First-principles data

At the hybrid DFT (HSE06) level, Ru2LaSrGe2 (No. 99) shows a lowest Γ-point phonon frequency excluding acoustic modes (imaginary reported as negative) of 97.50 cm-1.

According to PET-MAD-S 1.6 (machine-learned potential), AlAuS2 (No. 84) has a lowest Γ-point phonon frequency excluding acoustic modes (imaginary reported as negative) of 50.81 cm-1.

At the PET-MAD-S 1.6 (machine-learned potential) level, GaRu2La (No. 63) (remark: doubtful: it relaxed to a cell whose proportions differ from the given one's by over 8%) shows a lowest Γ-point phonon frequency excluding acoustic modes (imaginary reported as negative) of 52.88 cm-1.

According to DFT-PBEsol, MoNb (No. 221) ([110] axis strained by -3%, remaining dimensions unchanged) (remark: doubtful: differences from other cells or methods may come from unequal k-meshes, smearings or other settings) has a lowest Γ-point phonon frequency excluding acoustic modes (imaginary reported as negative) of 263.6 cm-1.

At the DFT (r2SCAN) level, InZnPS (No. 160) shows a lowest Γ-point phonon frequency excluding acoustic modes (imaginary reported as negative) of 60.42 cm-1.

At the DFT-PBEsol level, CrZnRbF6 (No. 149) shows a lowest Γ-point phonon frequency excluding acoustic modes (imaginary reported as negative) of 76.92 cm-1.

According to DFT-PBEsol, Gd3O2F4 (No. 139) has a lowest Γ-point phonon frequency excluding acoustic modes (imaginary reported as negative) of 67.75 cm-1.

At the PET-MAD-S 1.6 (machine-learned potential) level, SnAu2MgSe4 (No. 82) shows a lowest Γ-point phonon frequency excluding acoustic modes (imaginary reported as negative) of -36.61 cm-1.